{"formula": "free-standing brookite TiO₂(100) slab with 5 cation layers", "case": "hkl relative to a 9.2 Å × 5.4 Å × 5.1 Å cell, unpassivated", "xc": "r2SCAN+rVV10", "remark": "not checked against measurements; these methods wrongly put other TiO2 phases below rutile", "E − E_bulk(rutile, P42/mnm) [meV per cation]": 469.1, "energy of the parent bulk crystal relative to bulk rutile (P42/mnm) [meV per cation]": -15.8}